First-principles data

r²SCAN+rVV10 predicts that a surface Ru atom (bonded to 9 Ru, and to Cl of the adsorbate; level with the adsorbate-free surface's top heavy atom; one of 3 alike) beside reacted ClF3 (split into Cl (on Ru) and 3 × F (on Ru)) on clean Ru(0001) (surface coverage 0.99 nm⁻²) (remark: other products may be lower) has a shortest Ru–Ru bond length of 2.55 Å, a longest Ru-Ru bond distance of 2.73 Å and a d(Ru–Cl_ads) of 2.48 Å.